r2SCAN gives BaSrY₄O₈ (space group Pmc2₁, orthorhombic) (remark: signs depend on the cell's orientation) a piezoelectric stress constant (e15) of 0.02 C m⁻², a piezoelectric stress constant (e24) of -0.11 C m⁻², a piezoelectric stress constant (e31) of 0.04 C m⁻², a piezoelectric stress constant (e32) of -0.19 C m⁻² and a piezoelectric stress constant (e33) of 0.24 C m⁻².
r2SCAN+rVV10 predicts that Cu₂GaAlTe₄ (space group I4̄, tetragonal) has an rms vibrational amplitude of copper in the c direction at 298 K of 0.124 angstrom, an rms displacement of Cu perpendicular to c at 298 K of 0.126 angstrom, an rms vibrational amplitude of gallium in the c direction at 298 K of 0.106 angstrom, an rms displacement of Ga perpendicular to c at 298 K of 0.107 angstrom, an rms vibrational amplitude of aluminum in the c direction at 298 K of 0.104 angstrom and an rms displacement of Al perpendicular to c at 298 K of 0.106 angstrom.
r2SCAN gives La₃MnAlS₇ (space group P6₃, hexagonal) (at 600 K) a lattice thermal conductivity along the a axis within a single 100 nm grain of 0.77 W m-1 K-1, a lattice contribution to the thermal conductivity along b within one grain of size 100 nm of 0.77 W m-1 K-1 and a κL along c in a single 100 nm grain of 1.0 W m-1 K-1.
r2SCAN gives hafnium (space group P6₃/mmc, hexagonal) an rms vibrational amplitude of hafnium in the c direction at 298 K of 0.080 angstrom and an rms displacement of Hf perpendicular to c at 298 K of 0.080 angstrom.
HSE06 + SOC gives positive charge carriers (holes) in Mg₂TaN₃ (space group C2/c, monoclinic) a peak τ-scaled power factor σS²/τ at 600 K under the constraint abs(S) ≥ 100 μV K⁻¹ of 9.7 ×10¹⁰ W/(m K² s).
r2SCAN+U gives FeSc(AsO4)2 (space group I-4m2) (at 300 K) a lattice contribution to the thermal conductivity of 3.4 W m-1 K-1, a lattice thermal conductivity κl in the absence of isotopic disorder of 3.4 W m-1 K-1, a lattice thermal conductivity at a grain size of 100 nm of 2.9 W m-1 K-1, a lattice thermal diffusivity (D_lat) of 1.2 mm²/s, an isochoric volumetric heat capacity of 2.70 MJ/(m³ K) and an anharmonic phonon linewidth as a percentage of phonon frequency (weighted by heat capacity) of 3.5.
r2SCAN predicts that SnNb3S6 (space group P6322) has a heat of formation of -1.18 eV per atom.
r2SCAN+rVV10 gives BaGaAlSe₄ (space group P4/nbm, tetragonal) (at 300 K) a lattice thermal conductivity κL in the a direction of 1.8 W m-1 K-1, a lattice thermal conductivity κl in the b direction of 1.8 W m-1 K-1 and a lattice thermal conductivity κl in the c direction of 4.7 W m-1 K-1.
r2SCAN+rVV10 predicts that CrW₃S₈ (space group P6̄m2, hexagonal) (at 300 K) (remark: metallic, and in good metals electrons carry most of the heat; the lattice part leaves out scattering by electrons, so may be too high) has a lattice thermal conductivity along the a axis within a single 100 nm grain of 43 W m-1 K-1, a lattice contribution to the thermal conductivity along b within one grain of size 100 nm of 43 W m-1 K-1 and a κL along c in a single 100 nm grain of 0.40 W m-1 K-1.
r2SCAN+rVV10 predicts that CsHgAsS₃ (space group P2₁/c, monoclinic) has an rms atomic displacement of cesium per Cartesian direction at 298 K of 0.174 angstrom, an rms atomic displacement of mercury per Cartesian direction at 298 K of 0.163 angstrom, an rms atomic displacement of arsenic per Cartesian direction at 298 K of 0.131 angstrom and an rms atomic displacement of sulfur per Cartesian direction at 298 K of 0.149 angstrom.
r2SCAN + SOC predicts that half-Heusler TiRhSb (space group F4̄3m, cubic) (remark: The undoped crystal's own electrons and holes change the coefficient by 10 μV/K or more up to 10¹⁹ per cm³ at 900 K, and the second set's often at heavier doping and lower temperature too. Those values hang on the gap, and on giving electrons and holes the same relaxation time) has a number density of carriers of each sign without doping at 600 K of 3.4e+16 cm⁻³ and a number density of carriers of each sign without doping at 900 K of 1.5e+18 cm⁻³.
r2SCAN predicts that SrCaNF (space group R3m, rhombohedral) has an εs of 18.7.
r2SCAN+U gives Zn₂CoO₄ (space group P4₁22, tetragonal) (at 300 K) a lattice contribution to the thermal conductivity of 13 W m-1 K-1, a lattice thermal conductivity κl in the absence of isotopic disorder of 13 W m-1 K-1, a lattice thermal conductivity at a grain size of 100 nm of 5.3 W m-1 K-1, a lattice thermal diffusivity (D_lat) of 4.1 mm²/s, an isochoric volumetric heat capacity of 3.13 MJ/(m³ K) and an anharmonic phonon linewidth as a percentage of phonon frequency (weighted by heat capacity) of 1.7.
r2SCAN gives Y2Cu2O5 (space group Pna21) an O a-axis RMS displacement at 298 K of 0.077 angstrom, a u_rms(O) along b at 298 K of 0.088 angstrom and an rms vibrational amplitude of oxygen in the c direction at 298 K of 0.078 angstrom.
HSE06 + SOC gives Cu₂HgSnS₄ (space group Pmn2₁, orthorhombic) an undoped thermopower at 600 K with ∇T along a of -467 μV/K, an undoped thermopower at 900 K with ∇T along a of -295 μV/K, an undoped b-axis Seebeck coefficient at 600 K of -441 μV/K, an undoped b-axis Seebeck coefficient at 900 K of -308 μV/K, an intrinsic Seebeck coefficient along the c axis at 600 K of -529 μV/K and an intrinsic Seebeck coefficient along the c axis at 900 K of -339 μV/K.
r2SCAN+rVV10 predicts that sanguite (potassium trichlorocuprate(II)) (at 300 K) has a frequency at which the normalised accumulated lattice thermal conductivity for 100 nm crystallites reaches 50% of 34 cm^-1 and a frequency at which the normalised accumulated lattice thermal conductivity for 100 nm crystallites reaches 90% of 133 cm^-1.
r2SCAN predicts that Li4Zn(NH2)6 (space group C2221) (remark: without LO-TO splitting) has a highest phonon wavenumber at q = 0 (without LO–TO splitting) of 3509 cm^-1.
r2SCAN and r2SCAN+rVV10 gives InSe (space group C2/m) an εs of 13.3. When InSe (phase not stated) is measured, the static permittivity is 10.6.
r2SCAN+U and HSE06 gives NiGeO₂ (space group P1, triclinic) an ionic part of the relative permittivity of 12.7.
r2SCAN gives spodiosite-type Ca₂(PO₄)Cl an αe of 2.96, an electron polaron binding energy of 160 meV, a polaronic electron mass of 1.0 m_0, a Frohlich coupling strength for holes of 6.45 and a mean LO phonon frequency ωLO of 52 meV.
HSE06 + SOC gives CaAu2SnS4 (space group I222) a number density of carriers of each sign without doping at 900 K of 4.8e+14 cm⁻³.
r2SCAN + SOC predicts that holes in Be2TeS (space group I-42d) has a peak τ-scaled power factor σS²/τ at 300 K under the constraint abs(S) ≥ 100 μV K⁻¹ of 6.8 ×10¹⁰ W/(m K² s).
r2SCAN predicts that Hf₂N₂Se (space group P3̄m1, trigonal) has an averaged Hf self-IFC of 296 N/m, an averaged N self-IFC of 261 N/m and an averaged Se self-IFC of 109 N/m.
r2SCAN predicts that GaHf₃N₂ (space group P6₃/mmc, hexagonal) has a wavenumber shift per unit pressure of the highest-lying mode of 3.8 cm-1/GPa, a mode gamma of the highest-energy phonon of 1.41, a lowest Grüneisen parameter among modes from 50 cm-1 upward of 1.36 and an incompressibility of 196 GPa.